Q: What does PBEsol give for monoclinic ordered CsAcSe1.5S0.5 (space group No. 6) (remark: doubtful)?
A: The me* is 0.52 m_0.

Task: estimate the PBEsol result for tetragonal cadmium aluminate (space group No. 111).
Answer: me* 0.34 m_0

Task: estimate the HLE16 result for monoclinic K2Tl3InI6 (space group No. 5) (remark: doubtful).
Answer: me* 0.65 m_0

Task: estimate the rev-vdW-DF2 result for tetragonal Cs3AuBr2 (space group No. 139).
Answer: me* 0.49 m_0

Task: estimate the r2SCAN result for triclinic RbCdSbBr5Cl (space group No. 1).
Answer: me* 1.15 m_0

Q: What does GAM give for triclinic ordered KSbS0.5Se1.5 (space group No. 1)?
A: The me* is 0.48 m_0.

Q: What does PBEsol give for orthorhombic YAl3Si2O10 (space group No. 34)?
A: The me* is 0.44 m_0.

Q: What does LDA give for monoclinic ordered Mg0.5Cd0.5Pb2SSe2 (space group No. 8) (remark: doubtful)?
A: The me* is 0.25 m_0.